Computed values

PBE run on Y2Sc3N5 (C2/m), (001)-plane biaxial strain: +0.75% finished: atomic volume = 12.9 Å³/atom
PBE run on ordered CdSe0.5Te0.5 (P3m1), (0001)-plane biaxial strain: -1.5% finished: atomic volume = 32.1 Å³/atom